Computed values

At the r2SCAN+rVV10 level, YB [No. 63] shows a B–B nearest-neighbor distance of 1.70 Å and a nearest-neighbour Y–B distance of 2.61 Å. At the r2SCAN+U+rVV10 level, V3TeI4Cl3 [No. 8] shows an electron effective mass along b of 2.3 m0, a me* at 3° from a of 4.1 m0 and an electron mass 3° off the ab-plane normal of 19 m0. According to r2SCAN+rVV10, Zn2Ba2Sb3 [No. 12] has a single-crystal elastic constant C46 of -2.8 GPa. According to DFT-r2SCAN, ordered LiTa0.5Nb0.5IrAl [No. 115] has an asymmetry parameter of the electric field gradient at Nb of 0.00, a Nb NQCC (absolute value) of 1.40 MHz and a Nb NQR frequency ν_NQR (highest line) of 0.233 MHz.